DFT results

Compound, Space group, System, Method, Remark, A_iso(¹⁷⁷Hf) [MHz], Axial part (A∥ − A_iso)/2 of the ¹⁷⁷Hf hyperfine tensor [MHz]
monoclinic HfO2, "P21/c, no. 14", "nearest-neighbor Cu_i–N_O pair, charge -1, spin 1/2, on the O site with 4 Hf at a mean 2.20 Å, about C1 symmetry, nucleus: Hf with 7 O at 2.09 to 2.24 Å and 1 Cu at 2.72 Å, 2.72 Å from the atom with the most spin", DD-PBE0 on HSE06 geometries, "hardly checked against measurements for such a metal; this charge is never the stable one; the orbital term is left out, and may be large; the isotropic part lacks core polarization", -3.01, 3.83